Simulation summary

With PET-OMAD-S (machine-learned potential), we obtain for Ca2TiSiO6 [P4/mmm] (P4/mmm order with 67% unlike pairs) a ΔE vs. Fm-3m order of 27.11 meV per atom.
With LDA, we obtain for LiAg2Al [Pm-3m] (remark: doubtful: it includes the strain energy of another functional's geometry) a ΔE vs. Fm-3m order of 64.15 meV per atom.
With PET-MAD-S 1.6 (machine-learned potential), we obtain for ordered Ba0.5Sr0.5ZrO3 [P4/mmm] (P4/mmm ordered phase, 33% dissimilar pairs) a ΔE vs. Fm-3m order of -4.056 meV per atom.
Calculations on MnNi2Si [P4/mmm] with PET-OMat-S (machine-learned potential) yield a ΔE vs. Fm-3m order of 88.08 meV per atom.
Calculations on Cs2NaYCl6 [P4/mmm] (P4/mmm order with 33% unlike pairs) with r²SCAN yield a ΔE vs. Fm-3m order of 76.92 meV per atom.
Calculations on BaPbNb2O6 [P4/mmm] (P4/mmm ordered phase, 67% dissimilar pairs) with LDA (remark: doubtful: it includes the strain energy of another functional's geometry) yield a ΔE vs. Fm-3m order of 4.024 meV per atom.
Calculations on Cs2AuAsI6 [P4/mmm] (P4/mmm ordered phase, 67% dissimilar pairs) with GGA-PBEsol yield a ΔE vs. Fm-3m order of 5.176 meV per atom.
Calculations on Cs2HgSe [P4/mmm] (P4/mmm ordered phase, 67% dissimilar pairs) with MACE-MPA-0 (machine-learned potential) yield a ΔE vs. Fm-3m order of 70.70 meV per atom.
With rigid-ion Morse (force field), we obtain for Ba2ZrSnO6 [P4/mmm] (P4/mmm order with 33% unlike pairs) a ΔE vs. Fm-3m order of 2.689 meV per atom.
With GGA-PBEsol, we obtain for BaCaTi2O6 [P4/mmm] (P4/mmm order with 67% unlike pairs) a ΔE vs. Fm-3m order of -6.761 meV per atom.
Calculations on Cs2NaSbCl6 [P4/mmm] (P4/mmm ordered phase, 33% dissimilar pairs) with BLYP (remark: doubtful: it includes the strain energy of another functional's geometry) yield a ΔE vs. Fm-3m order of 65.05 meV per atom.
Calculations on Sr2TiMnO6 [P4/mmm] (P4/mmm ordered phase, 67% dissimilar pairs) with GGA-PBE (remark: doubtful: it includes the strain energy of another functional's geometry) yield a ΔE vs. Fm-3m order of 12.86 meV per atom.
With GGA-PBEsol, we obtain for ordered SrHf0.5Ti0.5O3 [P4/mmm] (P4/mmm ordered phase, 67% dissimilar pairs) a ΔE vs. Fm-3m order of 10.22 meV per atom.
Calculations on Cs2LiLaCl6 [P4/mmm] (P4/mmm ordered phase, 33% dissimilar pairs) with rSCAN (remark: doubtful: it includes the strain energy of another functional's geometry) yield a ΔE vs. Fm-3m order of 78.42 meV per atom.
Calculations on LiAg2Sn [Pm-3m] with PW91 (remark: doubtful: it includes the strain energy of another functional's geometry) yield a ΔE vs. Fm-3m order of 54.65 meV per atom.
With MACE-MPA-0 (machine-learned potential), we obtain for ordered Ba0.5Sr0.5HfO3 [P4/mmm] (P4/mmm ordered phase, 33% dissimilar pairs) a ΔE vs. Fm-3m order of -3.259 meV per atom.
With PBE+D3, we obtain for Cs2LiSbCl6 [P4/mmm] (P4/mmm order with 67% unlike pairs) a ΔE vs. Fm-3m order of 37.52 meV per atom.
Calculations on Sr6SnPbO2 [P4/mmm] (P4/mmm ordered phase, 33% dissimilar pairs) with PET-MAD-S 1.6 (machine-learned potential) yield a ΔE vs. Fm-3m order of -0.291 meV per atom.